DFT results

alpha-AgGaO2 (R-3m) (+1.5% biaxial strain in the (0001) plane) was studied in MVS (remark: doubtful), where its hole mass (harmonic mean over directions) equals 1.083 m_e.
Within LDA, CuNCO (P21/m) (+1.5% biaxial strain in the (001) plane) (remark: doubtful) is found to have a hole mass (harmonic mean over directions) of 1.823 m_e.
Within r²SCAN+D4, C18H14N2S4 (P21/c) (+1% biaxial strain in the (100) plane, other dimensions held) (remark: doubtful) is found to have a hole mass (harmonic mean over directions) of 5.444 m_e.
C12H8O2S (C2/c) (at 0.5 GPa) was studied in rVV10, where its hole mass (harmonic mean over directions) equals 2.706 m_e.
Sn2Ge2SeTe3 (Pm) was studied in EV93, where its hole mass (harmonic mean over directions) equals 0.348 m_e.
Within PBEsol, Pb3ZrTi2O9 (Pm) (remark: doubtful) is found to have a hole mass (harmonic mean over directions) of 0.512 m_e.
Within vdW-DF3-opt2, ordered AlAs0.75Sb0.25 (I212121) is found to have a hole mass (harmonic mean over directions) of 0.208 m_e and an energy relative to the P-4m2 order of -3.303 meV/atom.
Within r2SCAN, Cs2YbBrCl3 (Cmmm) (remark: doubtful) is found to have a hole mass (harmonic mean over directions) of 3.142 m_e.
NaInHfF6 (P312) (+3% biaxial strain in the (10-10) plane) was studied in WC, where its hole mass (harmonic mean over directions) equals 1.611 m_e, its energy relative to the unstrained cell equals 1.940 meV/atom and its mean in-plane stress, positive in tension equals 0.698 GPa.
Ag2CdSiS2Se2 (C2) (-0.8% biaxial strain in the (001) plane) was studied in mBJ, where its hole mass (harmonic mean over directions) equals 1.257 m_e.
AgAlSiO4 (I-4) was studied in PBEsol (remark: doubtful), where its hole mass (harmonic mean over directions) equals 3.654 m_e.
Within r2SCAN, fergusonite YNbO4 (C2/c) (+1.12% shear strain between [100] and [010]) is found to have a hole mass (harmonic mean over directions) of 1.821 m_e, an energy relative to the unstrained cell of 0.296 meV/atom and a shear stress of 0.641 GPa.
Rb5RhSO2 (P4/mmm) was studied in r2SCAN (remark: doubtful), where its hole mass (harmonic mean over directions) equals 3.560 m_e.
Cs3RhF6 (C2/m) (-2% uniaxial strain along [010]) was studied in PBEsol (remark: doubtful), where its hole mass (harmonic mean over directions) equals 8.972 m_e.
Within LDA, C5H12N2S (P21/c) (at 1 GPa) is found to have a hole mass (harmonic mean over directions) of 3.073 m_e.
LiBSe2 (I-42d) (-0.5% uniaxial strain along [001]) was studied in LDA, where its hole mass (harmonic mean over directions) equals 0.355 m_e, its median energy of the optical transitions equals 5.804 eV, its energy relative to the unstrained cell equals 0.047 meV/atom and its uniaxial stress, positive in tension equals -0.155 GPa.